free-standing α-PbO2-type (Pbcn) TiO2(100) slab with 6 cation layers, 3 adsorbed H2O per face per 27 Å² surface unit cell, indices based on a 4.5 × 5.5 × 4.9 Å unit cell by r2SCAN+rVV10 (remark: not checked against measurements; some molecules are loosely bound and turn easily; sensitive to the arrangement of H) → magnitude of the vacuum-level offset between the two faces 0.02 eV, ionization energy shift with respect to the bare film (referenced to the bulk band edge, average of both faces) -0.84 eV